DFT results

HSE06 hybrid DFT gives a Si substitutional on Ga (Si_Ga) (site 2 of 3) in orthorhombic ordered Ga0.875Al0.125As [Fmm2] (1 in 14) a calculated widest gap in the density of states around EF of 1.343 eV and a calculated highest occupied to lowest unoccupied eigenvalue gap of 0.000 eV.

r2SCAN meta-GGA gives a neutral Sb vacancy defect (Vac_Sb) in orthorhombic Cs2AuSb [Cmcm] (32-atom cell) (remark: doubtful: the moment doesn't fit the electron count, so bands are partly filled on this k-mesh) a calculated widest gap in the density of states around EF of 0.853 eV and a calculated highest occupied to lowest unoccupied eigenvalue gap of 0.000 eV.